Q: What does CCSD(T)//ωB97X-D3(BJ) give for the gas-phase dissociative electron attachment e⁻ + SiH2(NEtMe) → SiH(NEtMe) + H⁻ (remark: not checked against measurements)?
A: The thermochemical threshold energy at 0 K is 1.38 eV.

Task: estimate the r²SCAN + T-matrix and Boltzmann transport result for Sb on the B site in c-AsB (q = +1, S = 1/2, no scattering by free electrons or holes) (remark: this method missed its lab check on dopants that give free carriers; leaves out scattering by the defect's spin or reorientation).
Answer: threshold defect concentration (lowering the lattice thermal conductivity at 300 K by 10%) 4.6e+17 cm⁻³ and threshold defect concentration (lowering the lattice thermal conductivity at 300 K by 50%) 4.7e+18 cm⁻³

Q: What does rev-vdW-DF2 on r²SCAN+rVV10 geometries give for one CH4 molecule in BPSG with an atomic ratio B:P:Si = 3:2:14 (modeled as Si28B6P4O75) (one amorphous cell, at the diffusion path's bottleneck, nearest atom 2.88 Å from its center in the gas-free matrix, minimum penetrant–matrix distance H–O 2.45 Å) (remark: not checked against measurements; the glass is a bond-switching model; bonds of the glass change; the gas only turns or shifts at the saddle; counted from a lower form of the glass)?
A: The barrier to permeation (highest point of the easiest path through the glass, relative to the free gas) is 0.95 eV and the barrier to diffusion (highest point of the easiest path through the glass, relative to the lowest site) is 1.18 eV.

Task: estimate the r²SCAN+rVV10 result for the reaction Si2H6(g) → Si2H5* + H* (dissociative adsorption; Si2H5 goes to the Ge rest atom and H to the Ge adatom) at an adatom and the nearest rest atom (bare Ge and bare Ge) on clean Ge(111)-2×2 with adatoms (1.66 nm² cell) (remark: not checked against measurements).
Answer: adsorption energy before reaction (negative if bound) -0.36 eV and reaction energy (from the separated reactants to the product) -1.06 eV

Task: estimate the ωB97M-V//ωB97X-D3(BJ) result for gaseous Rh(hfac)(CO) (name: carbonyl(hexafluoroacetylacetonato)rhodium).
Answer: ground-state spin multiplicity 1

Task: estimate the optB88-vdW on rev-vdW-DF2 geometries result for an ordered monolayer of the thiol C18H38S (R-SH → RS* + H*, R = octadecyl, H* on a surface anion) on bare GaN(10-10) surface (3.04 molecules per square nanometre, with 1 in the computational cell) (remark: this kind of calculation missed its lab check; such changes were mostly too negative).
Answer: change in work function on coating (the step in the vacuum level, with no band bending) -0.21 eV

Task: estimate the PBE0-D3(BJ)/SMD//B3LYP-D4 result for the aqueous cleavage of the Si-Si bond of Si(SiH3)2(OH)-SiH3 (a cluster model of silicon) by F⁻ (2 further explicit waters, etchant at 1 mol/L, associative path) (remark: this method missed its lab check; in ωB97M-V/SMD it lies below a neighboring minimum, so is no barrier from that side).
Answer: Gibbs energy of the third transition state relative to the separated reactants (H transfer, 25 °C) 42.8 kJ/mol

Q: What does binary-encounter-Bethe (BEB) theory on Hartree-Fock orbitals with an ωB97M-V threshold give for gaseous YCl3(SMe2) (name: trichloro(dimethyl sulfide)yttrium) (remark: not checked against measurements; Hartree-Fock's electronic state may differ from DFT's)?
A: The peak total electron-impact ionization cross section is 21.7 Å² and the electron energy at the peak of the ionization cross section is 71 eV.

Task: estimate the harmonic transition-state theory on RPBE//rev-vdW-DF2 result for CH3CCHC(CH2)O_ads → CH3CCHCCH2_ads + O_ads on aluminum-terminated theta-phase CuAl2(001).
Answer: log10 of the forward rate constant in s⁻¹ (200 °C) 3.8, log10 of the forward rate constant in s⁻¹ (300 °C) 5.6, log10 of the forward rate constant in s⁻¹ (400 °C) 6.9 and log10 of the backward rate constant in s⁻¹ (300 °C, per site at unit coverages) -7.4

Q: What does r²SCAN on r²SCAN+rVV10 geometries give for a surface Ru atom (bonded to H and 9 Ru, and to Si of the adsorbate; 0.1 Å above the adsorbate-free surface's top heavy atom; one of 3 alike) beside intact adsorbed SiH3 on bare Ru(0001) (coverage 0.99 per nm²) (remark: at best metastable, as a reacted form is lower)?
A: The Bader charge of Ru (ground state) is -0.14 e and the Bader charge of Ru (with the core hole, counting its charge) is -0.41 e.

Task: estimate the r²SCAN+rVV10 result for polar orthorhombic HfO2 (space group Pca2_1) with 12.5% of the cations replaced by Nb and 6.25% of the anions replaced by N (zero stress, single Hf28Nb4O60N4 SQS, single domain, axis 1 ∥ long axis, axis 3 ∥ P (fluorite reference)) (remark: not checked against measurements).
Answer: piezoelectric constant d33 -1.3 pm/V, piezoelectric constant d31 -3.5 pm/V, piezoelectric constant d32 -2.0 pm/V, piezoelectric constant d15 -3.8 pm/V, piezoelectric constant d24 7.1 pm/V and piezoelectric constant d33,f of a clamped film (along c) -2.91 pm/V

Task: estimate the LAK on r²SCAN geometries result for a Zn atom (bonded to 3 O; to 4 O without the defect; 2.32 Å from the defect) at an O vacancy holding one H (charge +1; as H on metal; the missing O was bonded to 1 Ga and 2 Zn; nearest metals Ga at 1.8 Å, Zn at 2.0 Å, Zn at 2.3 Å, Zn at 2.9 Å and Zn at 3.2 Å) in amorphous 5:1:3 indium-gallium-zinc oxide (remark: such values missed their lab check; a learned potential made the glass).
Answer: quadrupole coupling C_Q of ⁶⁷Zn 47.2 MHz